Computed values

Ta3Ru3Ge2Si [P-6] was studied in PBE (remark: doubtful: it includes the strain energy of another functional's geometry), where its E<sub>f</sub> equals -0.42 eV atom⁻¹.